First-principles data

At the DFT-PBE level, Li8WO6 in R-3 shows a formation energy from the elements of -1.84 eV/atom.
As measured, HfO2 (phase not stated) has a formation enthalpy of -271.1 kcal/mol (298 K). At the DFT-PBEsol level, fluorite hafnium dioxide (remark: doubtful: it includes the strain energy of another functional's geometry) shows a formation energy from the elements of -3.50 eV/atom.
According to DFT-PBEsol, AgSnN in P6_3mc has a formation energy from the elements of 0.35 eV/atom.
According to DFT-PBE, CrRuB in Pmma has a formation energy from the elements of -0.23 eV/atom.
According to DFT-PBEsol, InGaAlAs3 in P3m1 has a formation energy from the elements of -0.29 eV/atom.
According to DFT-PBEsol, LiBiHf2O6 in R3 has a formation energy from the elements of -2.79 eV/atom.
At the SevenNet-l3i5 (machine-learned potential) level, InZnAs in F-43m shows a formation energy from the elements of 0.11 eV/atom.
Experimentally, NbS2 (phase not stated) has a formation enthalpy of -356 kJ/mol (298.15 K). According to PBE+D3(BJ), NbS2 in P-3m1 has a formation energy from the elements of -1.15 eV/atom.
According to rev-vdW-DF2, Na2ClI in Amm2 has a formation energy from the elements of -1.64 eV/atom.
According to r2SCAN+rVV10, InGaSb2 in P3m1 (remark: doubtful: it includes the strain energy of another functional's geometry) has a formation energy from the elements of -0.16 eV/atom.
At the SevenNet-0 (machine-learned potential) level, Ru5Rh in P-6m2 shows a formation energy from the elements of 0.04 eV/atom.
As measured, AuAl (phase not stated) has a formation enthalpy of -18.5 kcal/mol (298 K). According to PET-OMat-S (machine-learned potential), AuAl in Cmmm has a formation energy from the elements of -0.29 eV/atom.
According to MACE-MPA-0 (machine-learned potential), Ga3Al2P3As2 in R3m has a formation energy from the elements of -0.46 eV/atom.
According to rev-vdW-DF2, Ga4N3P in P-6m2 has a formation energy from the elements of 0.31 eV/atom.
According to DFT-PBE, Co2GeSi in P2_1/c has a formation energy from the elements of -0.37 eV/atom.
At the PET-OMAD-S (machine-learned potential) level, SiGa in Pm-3m shows a formation energy from the elements of 0.31 eV/atom.